Computed values

Crystal	Space group	Case	Method	Remark	Result	measured
triclinic Sn2Ge3Si3	P1	Sb dopant on a Ge site (site 2 of 6), 1 in 12	GGA-PBE	doubtful: it includes the strain energy of another functional's geometry	substitution energy 0.58 eV	-
monoclinic Cd2In3GaS8	C2	-	PET-MAD-S 1.6 (machine-learned potential)	-	volume 25.3 Å³ per atom	-
HfI4	P2/c	-	PBE+D3(BJ)	-	lattice constant a 7.155 Å; lattice constant b 8.345 Å; lattice constant c 6.994 Å; density 5.750 g/cm³; mean distance to the nearest neighbour 2.761 Å; β of the conventional cell 108.4 °	HfI4 (C2/c): density = 5.6 g/cm³
tetragonal KCu4S3	P4/mmm	neutral interstitial K, 32-atom cell	GGA-PBEsol	-	largest shift of a host atom 1.236 Å	-